Q: What does r²SCAN give for LiFeSi (P21/m)?
A: The volume is 13.6 Å³ per atom.

Q: What does HSE06 give for trigonal Sn<sub>3</sub>PbO<sub>8</sub> (P3<sub>2</sub>21)?
A: The calculated least direct gap is 2.62 eV.

Q: What does phonons at Γ and the response to a field (r2SCAN+rVV10) give for tetragonal AlInSb<sub>2</sub> (I-42d)?
A: The static permittivity, as AMSET was given it is 13.8 and the polar phonon's effective energy is 24 meV.

Q: What does Boltzmann equation in r2SCAN, with Ge's mass set to 28.1 give for Cr4GeS8 (F-43m) (temperature: 300, mass of: Ge, mass: 28.1) (remark: without scattering by spins)?
A: The mean lattice thermal conductivity at 300 K by the Boltzmann equation in r2SCAN, with one element's mass changed is 12.71 W/(m K), the lattice thermal conductivity in its best direction at 300 K by the Boltzmann equation in r2SCAN, with one element's mass changed is 12.71 W/(m K), the lattice thermal conductivity in its worst direction at 300 K by the Boltzmann equation in r2SCAN, with one element's mass changed is 12.71 W/(m K), the ratio of the best direction's lattice thermal conductivity to the worst's at 300 K by the Boltzmann equation in r2SCAN, with one element's mass changed is 1.00, the mean lattice thermal conductivity with one isotope of each element at 300 K by the Boltzmann equation in r2SCAN, with one element's mass changed is 12.82 W/(m K) and the lattice thermal conductivity along a at 300 K by the Boltzmann equation in r2SCAN, with one element's mass changed is 12.71 W/(m K).

Q: What does r²SCAN give for cubic Co<sub>16</sub>Nb<sub>6</sub>Ge<sub>7</sub> (Fm-3m)?
A: The net magnetic moment is 0.00 μB per atom.

Q: What does r²SCAN give for Ba7Al4Ge9 (Fmm2)?
A: The volume is 29.1 Å³ per atom.

Q: What does r²SCAN give for the (110) surface of ZnGeAsP (I212121)?
A: The surface energy is 0.79 J/m².

Q: What does HSE06 give for monoclinic BaSiP<sub>2</sub> (C2/c)?
A: The calculated least direct gap is 1.45 eV.

Task: estimate the Boltzmann equation in r2SCAN+U result for triclinic Mo<sub>5</sub>Cu<sub>4</sub>O<sub>17</sub> (P-1).
Answer: share of the lattice thermal conductivity that is tunnelling between modes at 300 K by the Boltzmann equation in r2SCAN+U 41.00 % and mean width of the phonons, as a share of their frequency, at 300 K by the Boltzmann equation in r2SCAN+U 5.50 %

Task: estimate the r2SCAN+U+rVV10 result for MnFe2Cl8 (C2/m) (remark: the magnetic order is undecided).
Answer: largest atomic moment 4.42 μB, magnetisation 0.00 T and lead of parallel spins over the best other order -24 meV per magnetic atom

Task: estimate the r²SCAN result for monoclinic GaZnLuO<sub>4</sub> (P2<sub>1</sub>/m).
Answer: formation energy -2.59 eV per atom

Q: What does HSE06 give for triclinic CaAsP<sub>2</sub> (P-1)?
A: The formation energy is -0.64 eV per atom.

Task: estimate the r²SCAN result for ScGaN2 (Pna21).
Answer: bulk modulus 164 GPa

Q: What does r²SCAN give for Ru2NbAl (Fm-3m)?
A: The bulk modulus is 249 GPa.

Task: estimate the HSE06 result for Ca3CoIrO6 (R-3c).
Answer: calculated band gap 1.64 eV

Task: estimate the r2SCAN+rVV10 result for tetragonal Hg<sub>4</sub>MgTe<sub>5</sub> (I-4).
Answer: density 7.06 g/cm³, energy above competing phases 11 meV/atom and cohesive energy 2.05 eV/atom

Q: What does HSE06 give for rhombohedral CdTe (R3m)?
A: The calculated least direct gap is 1.52 eV, the density is 5.64 g/cm³ and the energy above competing phases is -355 meV/atom.
In experiments on CdTe (F-43m), the band gap is 1.56 eV (0 K). In experiments on CdTe (cubic, F-43m), the density is 5.86 g/cm³.

Task: estimate the Boltzmann equation in r2SCAN+rVV10, with Al's mass set to 69.7 result for rhombohedral AlGaSb<sub>2</sub> (R3m) (temperature: 300, mass of: Al, mass: 69.7).
Answer: share of the lattice thermal conductivity that is tunnelling between modes at 300 K by the Boltzmann equation in r2SCAN, with one element's mass changed 0.19 %, share of the heat-carrying phonons' scattering that is by four-phonon collisions at 300 K by the Boltzmann equation in r2SCAN, with one element's mass changed 21.6 %, free path beyond which half of the heat is carried at 300 K by the Boltzmann equation in r2SCAN, with one element's mass changed 751.7 nm, lattice thermal conductivity along a at 300 K by the Boltzmann equation in r2SCAN, with one element's mass changed 40.56 W/(m K), lattice thermal conductivity along b at 300 K by the Boltzmann equation in r2SCAN, with one element's mass changed 40.56 W/(m K) and lattice thermal conductivity along c at 300 K by the Boltzmann equation in r2SCAN, with one element's mass changed 36.82 W/(m K)

Task: estimate the HSE06 result for Cu2Ta4O11 (C2/c).
Answer: calculated least direct gap 2.84 eV, density 8.19 g/cm³ and energy above competing phases 20 meV/atom

Q: What does r²SCAN give for tetragonal NbNiSr<sub>2</sub>O<sub>6</sub> (I4/m)?
A: The volume is 12.0 Å³ per atom.

Q: What does DD-r2SCANH with spin-orbit coupling give for tetragonal GaInBeSe<sub>4</sub> (I-4)?
A: The calculated band gap is 2.73 eV.

Q: What does r²SCAN give for NiZnGa (P42/mmc)?
A: The bulk modulus is 119 GPa.

Q: What does Boltzmann equation in r2SCAN give for monoclinic Mg<sub>2</sub>SbN<sub>3</sub> (C2/m) (temperature: 300)?
A: The mean lattice thermal conductivity at 300 K by the Boltzmann equation in r2SCAN is 14.10 W/(m K), the lattice thermal conductivity in its worst direction at 300 K by the Boltzmann equation in r2SCAN is 12.90 W/(m K), the ratio of the best direction's lattice thermal conductivity to the worst's at 300 K by the Boltzmann equation in r2SCAN is 1.15 and the mean width of the phonons, as a share of their frequency, at 300 K by the Boltzmann equation in r2SCAN is 1.44 %.

Task: estimate the r2SCAN+U result for hexagonal Mo<sub>3</sub>Sr<sub>2</sub>O<sub>8</sub> (P6<sub>3</sub>mc).
Answer: lattice thermal conductivity along a at 300 K by the Boltzmann equation in r2SCAN+U 3.02 W/(m K), lattice thermal conductivity along b at 300 K by the Boltzmann equation in r2SCAN+U 3.02 W/(m K), lattice thermal conductivity along c at 300 K by the Boltzmann equation in r2SCAN+U 4.18 W/(m K), lattice thermal conductivity in its best direction at 300 K by the Boltzmann equation in r2SCAN+U 4.18 W/(m K), free path beyond which half of the heat is carried at 300 K by the Boltzmann equation in r2SCAN+U 21.3 nm and mean lattice thermal conductivity with one isotope of each element at 300 K by the Boltzmann equation in r2SCAN+U 3.44 W/(m K)